Calculated properties

A neutral Mo antisite on the Te site (next to 1 Mo and 2 W) in a sheet of W<sub>2</sub>MoS<sub>4</sub>Te<sub>2</sub> (27 atoms per supercell) was studied in LDA (remark: doubtful), where its valence band maximum below the vacuum level equals 4.10 eV.
Within r2SCAN, the (100) surface of K<sub>2</sub>HgGeSe<sub>4</sub> [#121] (4.0 Å thick) is found to have a valence band maximum below the vacuum level of 5.53 eV.
Within BEEF-vdW, the (10-10) surface of SrSiV<sub>2</sub>O<sub>8</sub> [#147] (9.2 Å thick) is found to have a valence band maximum below the vacuum level of 8.67 eV.
The (100) surface of AgInSe2 [Pna21] (14.6 Å film) was studied in r2SCAN+rVV10, where its valence band maximum below the vacuum level equals 5.81 eV.
The (010) surface of RbBr2Cl [Cm] (12.8 Å film) was studied in r2SCAN, where its valence band maximum below the vacuum level equals 6.69 eV.
Within HISS+SOC, the (11-20) surface of ordered Cd<sub>0.25</sub>Zn<sub>0.75</sub>S<sub>0.5</sub>Te<sub>0.5</sub> [#156] (8.3 Å thick) is found to have a valence band maximum below the vacuum level of 6.10 eV.
The (010) surface of BaV2O6 [C2/m] (5.6 Å film) was studied in MS0, where its valence band maximum below the vacuum level equals 7.32 eV.
The (100) surface of CsAsF4 [C2] (11.4 Å film) was studied in r2SCAN, where its valence band maximum below the vacuum level equals 7.07 eV.
A (11-20) film of ScCuO2 (about 10 Å thick, with Al for the outermost Sc) was studied in PBEsol, where its valence band maximum below the vacuum level equals 5.24 eV.
The (010) surface of CsCuAs [#12] (4.1 Å thick) was studied in LDA, where its valence band maximum below the vacuum level equals 2.91 eV.
The (11-20) surface of HCoO2 [R-3m] (11.4 Å film) was studied in r2SCAN+rVV10, where its valence band maximum below the vacuum level equals 5.31 eV.
The (100) surface of Mg4NiO5 [C2/m] (17.1 Å film) was studied in HSE06, where its valence band maximum below the vacuum level equals 4.08 eV.
The (11-20) surface of ZnAlPS [#160] (13.4 Å thick) was studied in HSE06, where its valence band maximum below the vacuum level equals 6.34 eV.
The (010) surface of FrPbBi [Imm2] (7.2 Å film) was studied in PBEsol, where its valence band maximum below the vacuum level equals 3.41 eV.
The (110) surface of chalcopyrite Ga<sub>0.5</sub>Al<sub>0.5</sub>As [#122] (6.0 Å thick) was studied in PBEsol, where its valence band maximum below the vacuum level equals 5.20 eV.
Within LDA, the (110) surface of BeSiSb<sub>2</sub> [#122] (8.2 Å thick) is found to have a valence band maximum below the vacuum level of 4.85 eV.
Within HISS, the (100) surface of ordered In<sub>0.6</sub>Ga<sub>0.2</sub>Al<sub>0.2</sub>Sb [#44] (4.5 Å thick) is found to have a valence band maximum below the vacuum level of 5.39 eV.
The (11-20) surface of ordered Sn<sub>0.25</sub>Ge<sub>0.75</sub>S<sub>0.5</sub>Se<sub>0.5</sub> [#160] (7.8 Å thick) was studied in LDA, where its valence band maximum below the vacuum level equals 4.90 eV.
Within HSE06, the (11-20) surface of ordered Mg<sub>0.25</sub>Hg<sub>0.25</sub>Zn<sub>0.5</sub>Te [#156] (11.0 Å thick) is found to have a valence band maximum below the vacuum level of 5.65 eV.
The (100) surface of ordered InP<sub>0.8</sub>Sb<sub>0.2</sub> [#44] (8.5 Å thick) was studied in LDA, where its valence band maximum below the vacuum level equals 5.18 eV.
Within vdW-DF2, the (100) surface of SrSbO<sub>2</sub>Cl [#63] (8.5 Å thick) is found to have a valence band maximum below the vacuum level of 6.19 eV.
When SnS (Pnma) is measured, the ionisation energy is 4.71 eV (single crystal, 300 K, XPS). Within MS-PBEl, the (110) surface of SnS [#87] (11.8 Å thick) is found to have a valence band maximum below the vacuum level of 5.28 eV.
The (11-20) surface of InBiTe<sub>2</sub> [#160] (13.1 Å thick) was studied in HSE06, where its valence band maximum below the vacuum level equals 4.73 eV.
Within PBEsol, a two-dimensional (2D) nanosheet of ordered In<sub>0.75</sub>Ga<sub>0.25</sub>Te<sub>0.5</sub>Se<sub>0.5</sub> (remark: doubtful) is found to have a valence band maximum below the vacuum level of 5.63 eV.
In the lab, TiO2 (anatase, I41/amd) shows an ionisation energy of 7.3 eV (valence band maximum relative to vacuum). Within PBEsol, the (010) surface of brookite TiO<sub>2</sub> [#61] (4.6 Å thick) is found to have a valence band maximum below the vacuum level of 8.09 eV.
The (110) surface of ordered PbSnS<sub>1.5</sub>Se<sub>0.5</sub> [#99] (8.8 Å thick) was studied in PBEsol, where its valence band maximum below the vacuum level equals 4.16 eV.
Within r2SCAN, the (11-20) surface of MnNiF<sub>6</sub> [#148] (9.9 Å thick) is found to have a valence band maximum below the vacuum level of 8.28 eV.
Within r2SCAN, the (001) surface of BiInO<sub>3</sub> [#62] (11.2 Å thick) is found to have a valence band maximum below the vacuum level of 5.23 eV.
Within LDA, the (010) surface of Zr<sub>2</sub>N<sub>2</sub>O [#12] (8.5 Å thick) is found to have a valence band maximum below the vacuum level of 5.00 eV.
The (100) surface of BeZn2Te3 [Imm2] (8.4 Å film) was studied in MS0, where its valence band maximum below the vacuum level equals 5.43 eV.
The (110) surface of YTaO4 [I41md] (9.8 Å film) was studied in LDA, where its valence band maximum below the vacuum level equals 7.38 eV.
The (11-20) surface of ZrHgS<sub>2</sub> [#166] (3.6 Å thick) was studied in HSE06, where its valence band maximum below the vacuum level equals 6.08 eV.